Simulation summary

TaI5 adsorbed on Al-terminated Al3Ta(110) precovered with 7.2 CH3 per nm², 1.4 nm² cell / RPBE//rev-vdW-DF2 (remark: the same calculation in rev-vdW-DF2 missed its lab check on clean surfaces; the layer has a lower arrangement that the search missed) / adsorption energy (negative if bound): 0.49 eV
AlH3(N(CH3)3) adsorbed on Al/Sc-terminated Al3Sc(111) precovered with 5.2 I per nm², slab cell with a surface area of 1.16 nm² / optB88-vdW//rev-vdW-DF2 (remark: the same calculation in rev-vdW-DF2 missed its lab check on clean surfaces; the layer rearranges into a higher form than its reference, and a lower one may exist) / adsorption energy (negative if bound): -1.19 eV
SiO₂ on (11̄00)-oriented GaN, N vacancy (charge +1; 3.4 Å into the GaN from the interface; nearest its centre are Ga at 1.9 Å, Ga at 1.9 Å and Ga at 2.0 Å) in a stack / PBEsol on HSE06 geometries (remark: atoms' shifts narrowly missed their lab check; one small model of the interface) / initial-state Ga 2p binding-energy shift caused by the defect (mean over 2 atoms 1.9 Å from the defect's centre): 0.84 eV / initial-state Ga 2p binding-energy shift caused by the defect (one atom 2.0 Å from the defect's centre): 0.94 eV / initial-state Ga 2p binding-energy shift caused by the defect (one atom 2.4 Å from the defect's centre): 1.23 eV / initial-state N 1s binding-energy shift caused by the defect (mean over 2 atoms 3.1 Å from the defect's centre, the lower in value of 2 sorts there): 0.54 eV / initial-state N 1s binding-energy shift caused by the defect (one atom 3.1 Å from the defect's centre, the higher in value of 2 sorts there): 0.62 eV / initial-state N 1s binding-energy shift caused by the defect (mean over 4 atoms 3.2 Å from the defect's centre, the lower in value of 2 sorts there): 0.50 eV
hydroxylated α-Al₂O₃(0001) (15.3 bridging OH/nm²), band of the O-H stretch of OH bonded to two Al (the lower in wavenumber of 2 such; one mode per cell) at the reacting site before the step O-H* + Ru(EtCp)2 → O-Ru(EtCp)* + EtCpH, 1.4 nm² per periodic cell / rev-vdW-DF2 (remark: not checked against measurements) / infrared intensity (per cell, field normal to the surface): 6.3 km/mol
loss of one F atom from adsorbed AlF₃ to the Al/Ru-terminated RuAl(110) surface, leaving AlF₂* and F* / harmonic transition-state theory on rev-vdW-DF2 (remark: this method missed its lab check on barriers) / log10 of the forward rate constant in s⁻¹ (200 °C): 7.0 / log10 of the forward rate constant in s⁻¹ (300 °C): 8.1 / log10 of the forward rate constant in s⁻¹ (400 °C): 8.8 / log10 of the backward rate constant in s⁻¹ (300 °C, per site at unit coverages): 11.0 / log10 of the reaction probability per collision from the gas (300 °C): 0.0
additional Cl atom in a-Ti₃₅Al₁₅N₅₀, in one cell, at the most stable site, with nearby atoms Ti 2.39, Ti 2.47, Ti 2.52, Al 2.71, N 2.72, Ti 2.90, Ti 2.95 Å away, without zero-point energy / DFT-r2SCAN (remark: not checked against measurements; a most stable site has a host atom moved to another place, and a lower one may have been missed; a learned potential made the glass) / solution energy at the most stable site (per atom, from Cl2 gas): -1.17 eV
Ta [P4₂/mnm], Fe_Ta, lowest-energy inequivalent site / DFT-r2SCAN (remark: not checked against measurements) / solution energy (against bulk Fe): 0.18 eV
transition state of the gas-phase ligand exchange SiH3N(CH3)2 + Si(CH3)3(N(CH3)2) → SiH2(N(CH3)2)2 + SiH(CH3)3, on the singlet potential energy surface / ωB97X-D3(BJ) / magnitude of the imaginary frequency: 153 cm-1 / Si-Si distance (additional bond between the two reactants): 2.88 Å / Si-Si Mayer bond order (additional bond between the two reactants): 0.16 / total Hirshfeld charge on the first reactant's atoms: -0.05 e
ordered Hf₀.₅Zr₀.₅O₂ [Pc], C_O-F_O associate, polar orthorhombic phase, Hf and Zr in alternate (001) planes, charge -2, spin 1/2, on the O site with 1 Hf and 2 Zr at a mean 2.11 Å and the O site with 2 Hf and 2 Zr at a mean 2.19 Å, about C1 symmetry, nucleus: F with 2 Zr at 2.14 to 2.37 Å and 1 Hf at 2.27 Å, part of the defect, 2.14 Å from the atom with the most spin / DFT-HSE06 / net spin on the atom (in its Voronoi cell): 0.018 electrons / net p spin on the atom (in its PAW sphere): 0.001 electrons
a-In-Ga-O (cation ratio In:Ga = 1:5), O atom (bonded to 3 Ga; 3.16 Å from the defect) at an O vacancy (charge 0; the missing O was bonded to 1 In and 2 Ga; nearest metals Ga at 1.4 Å, In at 2.0 Å, Ga at 2.7 Å, Ga at 2.9 Å and Ga at 3.3 Å) / HSE06 on r2SCAN geometries (remark: such values missed their lab check; a learned potential made the glass) / quadrupole coupling C_Q of ¹⁷O: 4.23 MHz
a free-standing (001) film of 6 cation layers cut from polar orthorhombic (Pca21) Hf0.5Zr0.5O2, polar axis c, Hf and Zr in alternate planes, 1×2 cell, with 2 × (OH⁻ added on the positive face and H⁺ added on the negative face), doped with 2 Ga for Hf and 1 O vacancy per 53 Å² cell, dopants in the outermost cation layer at the polarization's negative face / r2SCAN+rVV10 (remark: not checked against measurements; includes a lasting rearrangement of the host) / solution energy (taking up β-Ga2O3 and giving off monoclinic HfO2): -0.121 eV per Ga
C replacing O near the interface of an amorphous HfO₂ layer on amorphous InGaZn₄O₇, distance from interface 1 into the amorphous HfO₂: 0.2 Å / DFT-r2SCAN (remark: one site in one model; one charge is only metastable; includes a wider rearrangement of the stack; the same calculation in HSE06 missed its lab check) / transition level above valence band of amorphous InGaZn4O7 (0/-2): 2.34 eV
the reaction CH3* → CH2* + H* on Si-terminated Mo3Si(110) precovered with 7.4 CH3 per nm², 1.35 nm² cell / r2SCAN+rVV10//rev-vdW-DF2 (remark: the same calculation in rev-vdW-DF2 missed its lab check on clean surfaces' barriers; the layer has a lower arrangement that the search missed; the barrier may be too high, as the path starts above the reactants' lowest state) / activation barrier from the adsorbed reactant: 1.08 eV / energy of the transition state less that on the clean surface, both relative to the gas: 0.86 eV
N5 Ta4 [I4/m], Ir_N, lowest-energy inequivalent site, rich limits bounded by the elemental phases or spontaneous vacancy formation, competing compounds not considered / RPBE on r2SCAN geometries (remark: not checked against measurements) / solution energy (Ta-rich, Ir from bulk Ir): 1.97 eV / solution energy (N-rich, Ir from bulk Ir): 3.38 eV
amorphous In-Ga-Zn oxide (In:Ga:Zn = 4:1:1), In atom (bonded to 5 O; to 6 O without the defect; 3.69 Å from the defect) at an O vacancy holding two H (charge +2; as one H on metal and a hydroxyl; the missing O was bonded to 3 In; nearest metals In at 2.1 Å, In at 2.1 Å, In at 2.2 Å, In at 3.0 Å and In at 3.5 Å) / DFT-r2SCAN (remark: such values missed their lab check, which had only other elements; a learned potential made the glass; the structure isn't a minimum in HSE06; the sign means little, as η is near 1) / quadrupole coupling C_Q of ¹¹⁵In: -211 MHz / field-gradient asymmetry η: 0.93
(001)-oriented monoclinic ZrO₂ after surface hydroxylation (7.5 × 10¹⁴ OH/cm² in bridging sites), Zr atom (in C9H17N2Zr; bonded to 2 N and 5 C, and to 3 O of the surface) of the adsorbed product of the step O-H* + ZrCp(NMe2)3 → O-Zr(C5H5)(NMe2)2* + HNMe2, adsorbed at an areal density of 0.93/nm² / HSE06 ΔSCF on r2SCAN+rVV10 geometries (remark: its lab check passed, but had no case like this; its calibration, in a metal, may not carry over; the product may have lower forms; less sure for a transition metal in a compound) / core-level Zr 3d5/2 binding energy (from the vacuum level of the adsorbate-free surface, calibrated to one measured line): 186.01 eV
zincblende AlAs [F4̄3m], V_Al, N↑ − N↓ equivalent to 3 μB at q = 0 and 2 μB at q = -1 / DD-r2SCAN (remark: the spin is unsure; such barriers missed their lab check, and real ones can be far lower) / Marcus capture barrier (electron capture at charge 0): 1.25 eV / Marcus capture barrier (hole capture at charge -1): 0.25 eV
second transition state in the aqueous oxidation of the Si-H bond of SiH(NH2)2-H (a cluster model of hydrogen-rich nitride or polysilazane) by HO2⁻, 3 further explicit waters, etchant at 1 mol/L, multistep oxidation; at this point: H transfer / B3LYP-D4/C-PCM / Si-H distance (bond to the leaving group): 1.503 Å / magnitude of the imaginary frequency: 521 cm-1
diamond cubic Si [Fd-3m], In on Si's site next to Zn on Si's site, in its lowest form at each charge / DFT-HSE06 / lowest principal value of the elastic dipole (positive if it expands the crystal) (charge 0): 0.2 eV / middle principal value of the elastic dipole (positive if it expands the crystal) (charge 0): 9.9 eV / highest principal value of the elastic dipole (positive if it expands the crystal) (charge 0): 16.3 eV
monoclinic HfO₂, Nb_Hf-Si_Hf associate, charge 0, spin 1/2, about C1 symmetry, nucleus: Hf with 7 O at 2.09 to 2.25 Å, 3.44 Å from the atom with the most spin / DFT-HSE06 (remark: hardly checked against measurements for such a metal; the isotropic part lacks core polarization) / isotropic ¹⁷⁷Hf hyperfine coupling a: 6.19 MHz / axial ¹⁷⁷Hf hyperfine coupling b (A∥ = a + 2b): -0.31 MHz
the aqueous equilibrium [Ir(H2O)6]³⁺ + C3H2O4²⁻ ⇌ [Ir(C3H2O4)(H2O)4]⁺ + 2 H2O, ligand, in any protonation state: malonate / ωB97M-V/SMD//B3LYP-D4 with 12 explicit outer waters (remark: this method missed its lab check; the method's mean absolute error on like measurements is 2.5 log units) / log10 of the binding constant at 25 °C: 13.5 / standard Gibbs energy of reaction at 25 °C: -76.9 kJ/mol
a-Ga-Zn-O (cation ratio Ga:Zn = 5:1), O atom (bonded to 3 Ga; 3.98 Å from the defect) at interstitial H (charge -1; as a hydroxyl; nearest metals Zn at 2.5 Å, Ga at 2.5 Å, Zn at 2.6 Å, Ga at 2.8 Å and Ga at 3.0 Å) / LAK on r2SCAN geometries (remark: such values missed their lab check; a learned potential made the glass; metals trap two of the electrons) / quadrupole coupling C_Q of ¹⁷O: 5.05 MHz
bare Al(111) surface, N atom (bonded to 2 H and N, and to Al of the surface) of intact adsorbed N2H4, adsorbed at an areal density of 0.91/nm² / r2SCAN on r2SCAN+rVV10 geometries / Bader charge of N (ground state): -1.01 e / Bader charge of N (with the core hole, counting its charge): -1.12 e / adsorbate's gain of Bader electrons with the core hole (which overstates the charge transfer): 0.49
α-cristobalite SiO₂(101) surface with 4.9 single silanol groups per nm², band of the symmetric Si-C stretch of CH3 bonded to Si (mixed with the symmetric Si-O stretch of O bonded to two Si; one mode per cell) at the reacting site before the step O-SiMe3* + MoO2Cl2 → O-MoO2Cl* + SiMe3Cl (earlier: SiMe3(NMe2) binds at O-H and loses NMe2 as HNMe2), 1.6 nm² per periodic cell / DFT-PBEsol (remark: such values missed their lab check in r2SCAN+rVV10; less sure, as it couples to atoms that were held) / harmonic wavenumber: 586 cm-1